{"compound": "PI3", "space_group": "P63", "method": "rev-vdW-DF2", "shear modulus (VRH average) [GPa]": 6.81, "polycrystalline Young's modulus (Hill) [GPa]": 16.46, "elastic stiffness coefficient c11 [GPa]": 21.04, "elastic stiffness coefficient c12 [GPa]": 4.95, "elastic stiffness coefficient c13 [GPa]": 4.97}
{"compound": "ordered Sc0.5In0.5N", "space_group": "No. 123", "method": "PBEsol", "shear modulus (VRH average) [GPa]": 120.9, "polycrystalline Young's modulus (Hill) [GPa]": 300.3, "elastic stiffness coefficient c11 [GPa]": 381.6, "elastic stiffness coefficient c12 [GPa]": 83.38, "elastic stiffness coefficient c13 [GPa]": 127.2}
{"compound": "SnK2O2", "space_group": "No. 71", "method": "MACE-MPA-0 (machine-learned potential)", "shear modulus (VRH average) [GPa]": 16.08, "polycrystalline Young's modulus (Hill) [GPa]": 40.61, "VRH Poisson's ratio": 0.262, "v_L (polycrystal) [km s⁻¹]": 3.799, "aggregate shear-wave velocity V_S [km s⁻¹]": 2.156, "Debye temperature derived from elastic moduli [K]": 254.8}
{"compound": "full-Heusler AlFe2V", "method": "MACE-MPA-0 (machine-learned potential)", "shear modulus (VRH average) [GPa]": 129.1, "polycrystalline Young's modulus (Hill) [GPa]": 324.0, "elastic stiffness coefficient c11 [GPa]": 363.2, "elastic stiffness coefficient c12 [GPa]": 148.6, "elastic stiffness coefficient c44 [GPa]": 146.1, "VRH Poisson's ratio": 0.255}
{"compound": "PtSnS4", "space_group": "No. 156", "method": "PBE+D3(BJ)", "shear modulus (VRH average) [GPa]": 26.86, "polycrystalline Young's modulus (Hill) [GPa]": 66.95, "elastic stiffness coefficient c11 [GPa]": 157.6, "elastic stiffness coefficient c12 [GPa]": 46.24, "elastic stiffness coefficient c13 [GPa]": 18.16}
{"compound": "Sn2HfN4", "space_group": "No. 6", "method": "PET-OMat-S (machine-learned potential)", "shear modulus (VRH average) [GPa]": 39.13, "polycrystalline Young's modulus (Hill) [GPa]": 102.6, "VRH Poisson's ratio": 0.311, "v_L (polycrystal) [km s⁻¹]": 4.606, "aggregate shear-wave velocity V_S [km s⁻¹]": 2.411, "Debye temperature derived from elastic moduli [K]": 314.6}
{"compound": "SnPd3", "space_group": "No. 221", "system": "same cell size and shape as Ti3Sn", "method": "PET-OMat-S (machine-learned potential)", "shear modulus (VRH average) [GPa]": 39.14, "polycrystalline Young's modulus (Hill) [GPa]": 101.9, "elastic stiffness coefficient c11 [GPa]": 129.4, "elastic stiffness coefficient c12 [GPa]": 64.08, "elastic stiffness coefficient c44 [GPa]": 44.15, "VRH Poisson's ratio": 0.302}
{"compound": "Mn3Fe3Ge2", "space_group": "R-3m", "method": "SevenNet-l3i5 (machine-learned potential)", "shear modulus (VRH average) [GPa]": 70.43, "polycrystalline Young's modulus (Hill) [GPa]": 188.3, "elastic stiffness coefficient c11 [GPa]": 310.4, "elastic stiffness coefficient c12 [GPa]": 133.3, "elastic stiffness coefficient c13 [GPa]": 122.1, "elastic stiffness coefficient c33 [GPa]": 357.7}
{"compound": "zinc-blende GaP", "space_group": "No. 216", "expt.": "shear modulus 56.5 GPa, Young's modulus 142 GPa, C11 140.5 GPa (cubic), C12 62.53 GPa (single crystal, 300 K), C44 71.6 GPa (zincblende)", "method": "optB88-vdW", "shear modulus (VRH average) [GPa]": 50.04, "polycrystalline Young's modulus (Hill) [GPa]": 123.1, "elastic stiffness coefficient c11 [GPa]": 123.3, "elastic stiffness coefficient c12 [GPa]": 52.42, "elastic stiffness coefficient c44 [GPa]": 63.03}
{"compound": "Al2YLaO6", "space_group": "No. 164", "method": "MACE-MPA-0+D3(BJ) (machine-learned potential)", "shear modulus (VRH average) [GPa]": 50.69, "polycrystalline Young's modulus (Hill) [GPa]": 137.0, "elastic stiffness coefficient c11 [GPa]": 169.7, "elastic stiffness coefficient c12 [GPa]": 129.4, "elastic stiffness coefficient c13 [GPa]": 138.2, "elastic stiffness coefficient c33 [GPa]": 279.8}
{"compound": "TiSiO4", "space_group": "No. 5", "method": "MACE-MPA-0 (machine-learned potential)", "shear modulus (VRH average) [GPa]": 21.43, "polycrystalline Young's modulus (Hill) [GPa]": 51.53, "VRH Poisson's ratio": 0.203, "v_L (polycrystal) [km s⁻¹]": 5.208, "aggregate shear-wave velocity V_S [km s⁻¹]": 3.180, "Debye temperature derived from elastic moduli [K]": 396.9}
{"compound": "Al3Ga4InN8", "space_group": "No. 8", "method": "SevenNet-0 (machine-learned potential)", "shear modulus (VRH average) [GPa]": 89.29, "polycrystalline Young's modulus (Hill) [GPa]": 230.1, "VRH Poisson's ratio": 0.289, "theoretical Vickers hardness (H_v, empirical model) [GPa]": 13.48, "v_L (polycrystal) [km s⁻¹]": 7.625, "aggregate shear-wave velocity V_S [km s⁻¹]": 4.156}
{"compound": "Pt2HfSr", "space_group": "No. 38", "method": "PET-OMAD-S (machine-learned potential)", "shear modulus (VRH average) [GPa]": 29.62, "polycrystalline Young's modulus (Hill) [GPa]": 76.44, "VRH Poisson's ratio": 0.290, "v_L (polycrystal) [km s⁻¹]": 2.811, "aggregate shear-wave velocity V_S [km s⁻¹]": 1.528, "Debye temperature derived from elastic moduli [K]": 182.6}
{"compound": "Mg3SeTe2", "space_group": "No. 156", "method": "PET-OMAD-S+D3(BJ) (machine-learned potential)", "shear modulus (VRH average) [GPa]": 9.66, "polycrystalline Young's modulus (Hill) [GPa]": 26.84, "elastic stiffness coefficient c11 [GPa]": 54.98, "elastic stiffness coefficient c12 [GPa]": 37.09, "elastic stiffness coefficient c13 [GPa]": 30.92, "elastic stiffness coefficient c33 [GPa]": 58.27}
{"compound": "CuFeSe2", "space_group": "R-3m", "system": "started as R-3m", "method": "PET-OMat-S (machine-learned potential)", "shear modulus (VRH average) [GPa]": 22.39, "polycrystalline Young's modulus (Hill) [GPa]": 60.77, "elastic stiffness coefficient c11 [GPa]": 97.60, "elastic stiffness coefficient c12 [GPa]": 42.87, "elastic stiffness coefficient c13 [GPa]": 63.29, "elastic stiffness coefficient c33 [GPa]": 113.9}
{"compound": "Al2NP", "space_group": "No. 115", "method": "PET-MAD-S 1.6 (machine-learned potential)", "shear modulus (VRH average) [GPa]": 67.77, "polycrystalline Young's modulus (Hill) [GPa]": 174.0, "elastic stiffness coefficient c11 [GPa]": 240.2, "elastic stiffness coefficient c12 [GPa]": 63.22, "elastic stiffness coefficient c13 [GPa]": 112.1, "elastic stiffness coefficient c33 [GPa]": 158.0}